| formula | space group | system | functional | result |
|---|---|---|---|---|
| ScPd14Zn | P4/mmm | Au substituting for Pd (site 2 of 5), 3.57% Au | DFT-LDA | electronic density of states near the Fermi level (within about 0.4 eV) 1.088 states/eV per atom |
| Ge3Si2Sn | Cc, #9 | Sb substitutional on Sn, 1 in 6 | r2SCAN meta-GGA | unit-cell parameter a 7.021 Å; cell length b 12.25 Å; lattice parameter c 6.962 Å; ⟨d⟩ from the doped site to its 4 NNs 2.673 Å; volume change per atom 0.440 % |